Simulation summary

We ran r2SCAN+rVV10 on Na2CN (space group #160) and found that its density is 1.39 g/cm³, its signed distance to the hull of all other phases (positive above) is 251 meV atom⁻¹, its cohesive energy is 3.82 eV atom⁻¹ and its DOS(E_F) is 0.19 per eV per atom.
We ran PBEsol on LiSc2Cd4Al (space group P4/mmm) and found that its density is 6.21 g/cm³ and its DOS(E_F) is 0.33 per eV per atom.
When MoO3 (space group Cm) is calculated with r2SCAN+D4, the density is 3.73 g/cm³ and the signed distance to the hull of all other phases (positive above) is 110 meV atom⁻¹. In experiments on MoO3 (orthorhombic, Pnma), the density is 4.692 g/cm³.
We ran r2SCAN on Ta2V3Ga (space group #63) and found that its density is 10.84 g/cm³, its signed distance to the hull of all other phases (positive above) is 30 meV atom⁻¹, its cohesive energy is 5.66 eV atom⁻¹ and its DOS(E_F) is 0.77 per eV per atom.
We ran r2SCAN on LiTh2Ru3 (space group #166) and found that its density is 11.65 g/cm³, its signed distance to the hull of all other phases (positive above) is 177 meV atom⁻¹, its cohesive energy is 5.58 eV atom⁻¹ and its DOS(E_F) is 0.70 per eV per atom.
When SnWO4 (space group Pc) is calculated with r2SCAN, the density is 6.39 g/cm³, the signed distance to the hull of all other phases (positive above) is 42 meV atom⁻¹ and the cohesive energy is 5.75 eV atom⁻¹.
We ran r2SCAN on yttrium indium oxide (YInO3) (space group #161) and found that its density is 6.15 g/cm³ and its cohesive energy is 5.82 eV atom⁻¹.
When BaPtBi (space group P213) is calculated with PBEsol, the density is 9.55 g/cm³ and the DOS(E_F) is 0.30 per eV per atom.
We ran r2SCAN+rVV10 on cesium auride (CsAu) (space group #221) and found that its density is 7.45 g/cm³ and its cohesive energy is 2.61 eV atom⁻¹. In experiments on it, the density is 7.065 g/cm³ (CsCl type).
When Li2PtSi (space group #131) is calculated with r2SCAN, the density is 7.75 g/cm³, the signed distance to the hull of all other phases (positive above) is -22 meV atom⁻¹, the cohesive energy is 4.09 eV atom⁻¹ and the DOS(E_F) is 0.15 per eV per atom.
We ran r2SCAN+rVV10 on RbAuCl3 (space group Pm-3m) and found that its density is 4.98 g/cm³, its signed distance to the hull of all other phases (positive above) is 33 meV atom⁻¹, its cohesive energy is 2.94 eV atom⁻¹ and its DOS(E_F) is 0.17 per eV per atom.
When Pt3Be4 (space group I4/mmm) is calculated with r2SCAN+rVV10, the density is 13.59 g/cm³, the signed distance to the hull of all other phases (positive above) is 21 meV atom⁻¹, the cohesive energy is 5.53 eV atom⁻¹ and the DOS(E_F) is 0.36 per eV per atom.